First-principles data

Crystal, Space group, System, Theory, Remark, Calculated band gap [eV], expt.
ordered Ta1.5Nb0.5O5, "P1, triclinic", -1.5% axial strain in the [100] direction, HSE06, -, 4.39, -
Ag5FCl4, "I4/mmm, tetragonal", -, HSE06@PBE, -, 1.76, -
Sr2AgO2I, R-3m, -, r2SCAN, -, 3.14, -
Zr12Cu3Ni, "I4/mmm, tetragonal", -, HSE06, -, 0.00, -
Ti6Sn2As, P-62m, -, PBEsol, -, 0.00, -
MgVO3, "Cmcm, orthorhombic", under biaxial strain of +2.4% in the (100) plane, CAM-B3LYP, -, 7.51, -
C8H16N2O8S2, "P-1, triclinic", 2 GPa, HSE06+D3(BJ), -, 4.56, -
LuNiGa5, P4/mmm, -, PBEsol, -, 0.00, -
FeB-type MnB, Pnma, +1.5% uniaxial strain along [010], r2SCAN, -, 0.00, "unstrained MnB (Pnma): band gap = 0 eV (a metal, no gap)"
CaLaAuSSe2, "Cmcm, orthorhombic", 8 GPa, HSE06, -, 1.92, -
CuSc4MnSe8, "R3m, rhombohedral", -, HSE06, -, 0.00, -
Ti2Ir3CuSi4, "P-4m2, tetragonal", in the unit cell of Zr2Ir3CuSi4, HSE06, -, 0.00, -
W4Mo3, I4/mmm, -, r2SCAN, -, 0.00, -
NpOSe, P4/nmm, -, HSE06, "doubtful: the run may have ended in a false, metastable or unconverged electronic or spin state", 0.00, -
Sn3SiS4Se4, "P2/m, monoclinic", -, PBE0, -, 2.07, -
Sn5S6Te4, P3m1, +0.8% biaxial strain in the (0001) plane, HSE06+D3(BJ), -, 0.00, -